{"compound": "Ge", "system": "C–N complex (C_Ge–N_Ge), net spin 1 μB at charge 0 and 0 μB at charge -1", "method": "DFT-HSE06", "remark": "such values missed their lab check", "luminescence band width at 0 K for capture of an electron by the defect with charge 0 [eV]": 0.11, "emission FWHM at 0 K for hole capture in charge state -1 [eV]": 0.11}
{"compound": "C", "space_group": "Fd-3m", "system": "Pt on C's site, charge -2, spin 1, about C3v symmetry, nucleus: C with 4 C at 1.54 to 1.57 Å, 2.91 Å from the atom with the most spin, mean of 6 alike", "method": "DD-PBE0 on HSE06 geometries", "remark": "the ground state is unsure", "isotropic ¹³C hyperfine coupling constant [MHz]": 8.77, "¹³C anisotropic hyperfine parameter b (A∥ = a + 2b) [MHz]": 0.57, "atomic spin population (Voronoi partitioning) [electrons]": 0.014}
{"compound": "unmodified aluminum (111)", "system": "ordered monolayer of the phosphonic acid C11H25O4P (R-PO(OH)2 → RPO3H* + ½ H2, R = 11-hydroxyundecyl), 3.63 molecules per nm², 1 per cell", "method": "optB88-vdW on rev-vdW-DF2 geometries", "remark": "not checked against measurements; a thicker slab binds a little more weakly", "per-molecule reaction energy ΔEr (from the uncoated surface and gaseous reactant, ΔEr < 0 favorable) [eV]": -3.98}
{"compound": "the aqueous cleavage of the Si-O bond of Si(OH)3-OSi(NH2)3 (a cluster model of silicon oxynitride) by HF2⁻", "system": "3 further explicit waters, etchant at 1 mol/L, associative path", "method": "B3LYP-D4/C-PCM", "remark": "this method missed its lab check", "G(top) − G(bottom) at 25 °C for the two points that set the ωB97M-V barrier [kJ mol⁻¹]": 58.9}